First-principles data

Task: estimate the DFT (PBEsol) result for the (101) face of barium indium oxide (Ba$_{3}$In$_{2}$O$_{6}$) (I4/mmm, No. 139) (slab thickness = 12.4 Å).
Answer: surface energy σ 0.70 J m-2

Task: estimate the PET-OMAD-S (machine-learned potential) result for the (001) face of Au-Sn compound AuSn$_{2}$ (Pbca, No. 61) (slab thickness = 11.8 Å).
Answer: surface energy σ 0.61 J m-2

Task: estimate the MACE-MPA-0 (machine-learned potential) result for the (10-10) surface of MnSe (P63/mmc) (9.8 Å film) (remark: not the ground state).
Answer: surface energy σ 0.41 J m-2

Q: What does MACE-MPA-0 (machine-learned potential) give for the (010) surface of TiNbB2 (Amm2) (8.2 Å film)?
A: The surface energy σ is 3.14 J m-2.